Calculated properties

Task: estimate the binary-encounter-Bethe (BEB) theory on G0W0 levels//ωB97X-D3(BJ) result for gaseous GeCl2(OH) (name: dichloro(hydroxo)germanium) (remark: not checked against measurements).
Answer: total electron-impact ionization cross section at 70 eV 11.8 Å², total electron-impact ionization cross section at 100 eV 11.4 Å², total electron-impact ionization cross section at 200 eV 8.91 Å², total electron-impact ionization cross section at 500 eV 5.16 Å² and total electron-impact ionization cross section at 1000 eV 3.10 Å²

Q: What does r2SCAN+rVV10 give for F-substituted OH/Si(111) (one OH atop each outermost Si, 0.9 OH per nm² replaced) (1.15 nm² cell)?
A: The number of broken back bonds in the cell is 0.

Task: estimate the hybrid DFT (HSE06) result for Li on Al's site next to O on N's site in wurtzite AlN (P63mc) (charge +1, spin 1, about Cs symmetry, nucleus: Al with 4 N at 1.87 to 1.89 Å, 1.89 Å from the atom with the most spin, mean of 2 alike, the lower in isotropic coupling's size of 2 such).
Answer: quadrupole coupling eQVzz/h of ²⁷Al 3.81 MHz, field-gradient asymmetry η 0.40, net spin on the atom (in its Voronoi cell) -0.001 electrons, net s spin on the atom (in its PAW sphere) -0.003 electrons, net p spin on the atom (in its PAW sphere) -0.005 electrons and net d spin on the atom (in its PAW sphere) 0.004 electrons

Task: estimate the LAK on r2SCAN geometries result for an H atom (of a hydroxyl; nearest O at 0.995 and 1.67 Å; its O has In at 2.17 Å (which has 5 O), In at 2.33 Å (6 O), In at 2.43 Å (5 O)) at interstitial H (charge -1; as a hydroxyl; nearest metals In at 2.5 Å, In at 2.6 Å, In at 2.8 Å, In at 2.8 Å and In at 3.0 Å) in amorphous In₂O₃ (a-In₂O₃) (remark: such values missed their lab check, which had only other elements; a learned potential made the glass; it may ionize in a larger cell; metals trap two of the electrons, and in HSE06 such forms are almost never as stable as charge +1; includes a lasting rearrangement of the glass).
Answer: quadrupole coupling C_Q of ²H 0.202 MHz and field-gradient asymmetry η 0.03